ScIrRuAs2 (F222, No. 22) was studied in PBEsol+DMFT, where its largest lasting moment of a d shell in the paramagnet equals 0.029 μB, its largest instantaneous moment of a d shell equals 1.431 μB and its mass enhancement of the quasiparticles equals 1.043.
A (1 1 0)-oriented surface of Hg2SeTe (I-42d, No. 122) (slab thickness = 4.5 Å) was studied in HSE06, where its computed smallest direct gap equals 1.909 eV.